Simulation summary

CdSe4TeZn4 [No. 160], +1.6% biaxial strain in the (11-20) plane
functional: DFT (r2SCAN)
lowest Γ-point phonon frequency excluding acoustic modes (imaginary reported as negative): 26.96 1/cm

BrCl2Rb [No. 166]
functional: hybrid DFT (HSE06)
lowest Γ-point phonon frequency excluding acoustic modes (imaginary reported as negative): 44.04 1/cm

CaMg2CdO4 (calcium magnesium cadmium oxide) [No. 65], +1.5% biaxial strain in the (001) plane
functional: DFT (r2SCAN)
remark: doubtful: two programs disagree under PBEsol
lowest Γ-point phonon frequency excluding acoustic modes (imaginary reported as negative): -27.77 1/cm

CoO2Pd delafossite
functional: DFT (LDA)
lowest Γ-point phonon frequency excluding acoustic modes (imaginary reported as negative): 160.6 1/cm

Sn4SiGe3 [Cm]
functional: SOGGA
lowest Γ-point phonon frequency excluding acoustic modes (imaginary reported as negative): 32.84 1/cm

InSScSe [No. 160]
functional: DFT (PBEsol)
lowest Γ-point phonon frequency excluding acoustic modes (imaginary reported as negative): 49.54 1/cm

SrMgSb (strontium magnesium antimonide) [No. 139], at 2 GPa
functional: DFT (r2SCAN)
lowest Γ-point phonon frequency excluding acoustic modes (imaginary reported as negative): 67.66 1/cm

WMoTaC3 (tungsten molybdenum tantalum carbide) [No. 174]
functional: PET-OMat-S (machine-learned potential)
lowest Γ-point phonon frequency excluding acoustic modes (imaginary reported as negative): 154.6 1/cm

Rh-Cu-Ga compound Rh3CuGa2 [No. 164]
functional: DFT (PBEsol)
lowest Γ-point phonon frequency excluding acoustic modes (imaginary reported as negative): 131.8 1/cm

AsGaInP [No. 160]
functional: DFT (LDA)
lowest Γ-point phonon frequency excluding acoustic modes (imaginary reported as negative): 41.33 1/cm

AsLi2O4Tl [No. 121]
functional: r2SCAN+D4
lowest Γ-point phonon frequency excluding acoustic modes (imaginary reported as negative): 65.62 1/cm
average high-frequency dielectric constant: 3.777
directionally averaged long-wavelength refractive index: 1.943
refractive index difference n_e − n_o: -0.017

L12 TaRh3 [Pm-3m], +2.4% uniaxial strain along [001]
functional: PET-OMAD-S (machine-learned potential)
lowest Γ-point phonon frequency excluding acoustic modes (imaginary reported as negative): 123.0 1/cm